Calculated properties

* TiCo6Ge6 (P6/mmm): hybrid DFT (HSE06) theoretical band gap 0.00 eV
* Ba2SnI6 (R-3m): HLE17 theoretical band gap 2.32 eV
* TiZrPtS6 (P3m1): rev-vdW-DF2 (remark: doubtful: the gap is so narrow that the bands may be crossed or inverted) theoretical band gap 0.11 eV
* Sc2H2FBr3 (P3m1), +4.5% [11-20]/[0001] shear strain: HSE06+D3 theoretical band gap 4.01 eV